Within GGA-PBEsol, Al₂As₅GaIn₂ (C2/m, no. 12) (remark: doubtful: the cell and its end members may not have kept one structure) is found to have an enthalpy of mixing ΔH_mix from the C2/m end members In₃Al₂As₅ and Ga₃Al₂As₅ of 7.110 meV atom⁻¹.
Tungsten on the indium site (W(In)) in fluorite-type In₂Pt (substituted fraction x = 1/16) was studied in GGA-PBEsol, where its ΔE_sub equals 2.5 eV.
Au substituting for Cu in CaY2Cu (P4/mmm) (1 in 8) was studied in r2SCAN meta-GGA, where its cell length a equals 3.552 Å, its c lattice constant equals 9.325 Å, its average bond length at the dopant site (8 nearest neighbors) equals 3.037 Å and its volume change per atom equals 0.760 %.
the (110) orthorhombic tungsten phosphide surface (thickness t = 8.4 Å) was studied in r2SCAN meta-GGA, where its surface energy per unit area equals 2.4 J/m2.
Within PBEsol+SOC, MnMoV₂ (Fm-3m, no. 225) is found to have a computed VBM–CBM gap of 0.0 eV.
CoNiCu4 (Cm) was studied in MACE-MPA-0 (machine-learned potential) (remark: without LO-TO splitting), where its ω_max(Γ) equals 250 cm-1.
Within DFT-LDA, a (001)-oriented film of CuIn₂La (slab thickness of about 11 Å, indexed in the ordered cell, In atoms nearest the surface replaced with Ga) is found to have a N(E) within ~0.2 eV of EF of 0.685 states/eV per atom.
Within GGA-PBEsol, Sn4SiGe5 (Cm) is found to have a N(E) within ~0.4 eV of EF of 0.102 states/eV per atom.
Lutetium on the scandium site (Lu(Sc)) in MnPd₉Sc₂ (P4/mmm, no. 123) (substituted fraction x = 1/4) was studied in HSE06 hybrid DFT, where its ΔE_sub equals -0.1 eV.
The (100) surface of TiPt8 (I4/mmm) (12.4 Å film) was studied in HSE06 hybrid DFT, where its workfunction equals 5.2 eV.
Within BEEF-vdW, carbon on the nitrogen site (C(N)) (site 1 of 2) in Hf₂N₃Y (C2/m, no. 12) (substituted fraction x = 1/15) is found to have a N(E) within ~0.4 eV of EF of 0.232 states/eV per atom.
the (11-20) MgSe₃TeZn₃ surface (P3m1, no. 156) (thickness t = 10.3 Å) was studied in HSE06 hybrid DFT, where its surface energy per unit area equals 0.3 J/m2.
Within r2SCAN meta-GGA, a neutral S-on-Hg antisite in Mg3HgS4 (Cmmm) (32-atom cell, from the pure elements) is found to have a formation enthalpy of 1.9 eV.
Within r2SCAN meta-GGA, GaAlSSe2 (Cc) is found to have a computed VBM–CBM gap of 2.7 eV.
the (001) Fe₄Pd₂Pt₃ surface (C2/m, no. 12) (thickness t = 15.3 Å) was studied in EAM (force field), where its surface energy per unit area equals 3.1 J/m2.
A neutral arsenic vacancy (V(As)) (site 2 of 3) in As₇In₈Sb (I-42m, no. 121) (supercell size: 32 atoms, reference: pure elements) was studied in GGA-PBEsol, where its formation enthalpy equals 2.4 eV.